DFT results

When MoAl3 in I4/mmm is calculated with PET-OMAD-S (machine-learned potential), the ΔEf is -0.26 eV per atom. When CoPt2RuSi4 in Pm is calculated with DFT-r2SCAN, the ΔEf is -0.65 eV per atom. We ran DFT-PBEsol on In3BP4 in P-43m and found that its ΔEf is -0.06 eV per atom. When CaAl2HfO6 in R32 is calculated with DFT-PBE, the ΔEf is -3.07 eV per atom. When HfWO5 in Pmma is calculated with WC, the ΔEf is -2.83 eV per atom. We ran MACE-MPA-0 (machine-learned potential) on LaYO3 in R3c and found that its ΔEf is -3.63 eV per atom. When GdEuReC2 in Pnma is calculated with PBE+U, the ΔEf is -0.08 eV per atom. We ran PET-OMat-S (machine-learned potential) on HfTiS4 in P-4m2 and found that its ΔEf is -1.11 eV per atom. When SrMgOS in R3m is calculated with DFT-PBE, the ΔEf is -2.13 eV per atom. We ran DFT (LDA) on Y3NTe3 in P-62m (remark: doubtful: it includes the strain energy of another functional's geometry) and found that its ΔEf is -1.50 eV per atom. We ran rev-vdW-DF2 on Sn2Si4C5Ge in P3m1 and found that its ΔEf is 0.17 eV per atom. We ran SevenNet-l3i5+D3(BJ) (machine-learned potential) on Ge5SiN8 in I-4 and found that its ΔEf is -0.32 eV per atom.